Computed values

* parallel-plate capacitor of wurtzite-type Al0.67Sc0.33N(0001) with both Mo(110) plates grounded, 8 cation planes thick, ordered alloy with zigzag chains of the rarer cation, bcc Mo strained to fit the film, abrupt single-domain model, with Al in place of all the outermost cations at its top interface, polarized away from the top interface, planes counted from the interface that the polarization points away from: r2SCAN+rVV10 (remark: not checked against measurements) average atoms-in-molecules (AIM) charge per cation in cation layer 7 2.22 e, average atoms-in-molecules (AIM) charge per cation in cation layer 8 2.03 e
* wurtzite-phase AlN (0001) layer between two grounded Ru (0001) contacts, 8 cation planes thick, hcp Ru strained to fit the film, abrupt single-domain model, with 2/3 N added for each outermost cation at its top interface, polarized toward the top interface, planes counted from the interface that the polarization points away from: r2SCAN+rVV10 (remark: not checked against measurements) average atoms-in-molecules (AIM) charge per cation in cation layer 7 2.40 e, average atoms-in-molecules (AIM) charge per cation in cation layer 8 2.35 e